Calculated properties

We ran r2SCAN+rVV10 on Nb2OTe4Cl10 (space group P-1, triclinic) and found that its field gradient Vzz (Nb) is -5.07 ×10²¹ V/m², its field gradient's asymmetry (Nb) is 0.58, its quadrupole coupling size (Nb) is 39.2 MHz, its highest NQR line (Nb) is 6.36 MHz, its field gradient Vzz (O) is 1.09 ×10²¹ V/m² and its field gradient's asymmetry (O) is 0.55.